Computed values

At the rev-vdW-DF2 level, a 6-atom Mn cluster on β-Si3N4(10-10) with 4.5 NH2 and 4.5 NH per nm² (adsorption only, no surface reaction) (remark: the same calculation in r2SCAN+rVV10 missed its lab check; its magnetic state differs between methods; the flat form isn't level) shows an energy change on going from the flat-lying to the heaped or upright form of -2.67 eV.